First-principles data

[r²SCAN ΔSCF on HSE06 geometries] SiO2 on a 4H-SiC(11-20) substrate, Si atom (bonded to 4 O at 1.60 to 1.62 Å; 5.4 Å into the amorphous SiO2 from the interface) in a stack (remark: atoms' shifts narrowly missed their lab check; one small model of the interface; the frozen core made Si's shifts 12% too large in test molecules; includes this model's interface dipole): core-level shift (CLS) of Si 2p from its mean binding energy at interior sites of the 4H-SiC = 2.35 eV